At the rev-vdW-DF2 level, the surface step Al(C2H5)3I* → Al(C2H5)2I* + C2H5* on aluminum/copper-terminated η2-CuAl(001), cell axes b < c < a (remark: this method missed its lab check) shows an intrinsic activation energy of the surface step, from the adsorbed reactant of 0.38 eV.